formula	symmetry	system	method	remark	result
titanium trialuminide	No. 139	Hg_Al (site 1 of 5), 4.17% Hg-doped	PBEsol	-	average DOS within approximately ±0.4 eV of the Fermi level 0.420 states/eV per atom
HfTiSnS6	No. 8	-	r2SCAN+D3(BJ)	-	lattice constant a 13.20 Å; cell parameter along the b axis 3.568 Å; lattice parameter c 8.631 Å
ordered Mg0.625Zn0.375O	No. 139	Cu_Mg (site 2 of 2), sublattice concentration 1/10	r2SCAN	-	lattice constant a 5.997 Å; lattice parameter c 8.442 Å; average bond length at the dopant site (6 nearest neighbors) 2.119 Å; ΔV_atom/V_atom 0.260 %
RbSrSb	No. 129	(101)-oriented surface, slab thickness = 9.3 Å	PBEsol	-	valence band maximum below the vacuum level 2.80 eV
cubic calcium metasilicate perovskite	No. 221	Sn_Si, sublattice concentration 1/8	r2SCAN	doubtful	substitutional energy 4.63 eV
CaFeNiAs2	No. 119	(100)-oriented surface, slab thickness = 6.0 Å	HSE06	not the ground state; doubtful	vacuum work function 3.90 eV
SnCoGe	F-43m	(110) surface, 18.7 Å film	HSE06	doubtful: it includes the strain energy of another functional's geometry	surface energy 1.11 J/m2
full-Heusler LiRhGa2	-	Ir_Rh, sublattice concentration 1/8	mBEEF	-	average DOS within approximately ±0.4 eV of the Fermi level 0.368 states/eV per atom